DFT results

Crystal & Space group & Case & Functional & Computed band gap [eV] & experiment \\
\hline
YScO3 & R-3 & (10-11) surface, 9.1 Å film & HSE06 & 4.20 & YScO3 (amorphous): band gap 6.0 eV (film) \\
monoclinic SrRuSi2 & No. 11 & - & HSE12s & 0.00 & - \\
tetragonal LaIr2In2 & No. 139 & (100) face, 8.6 Å film & r²SCAN+SOC & 0.00 & - \\
monoclinic AgCu3Au4Sn4 & No. 12 & (010) face, 19.6 Å film & PBEsol & 0.00 & - \\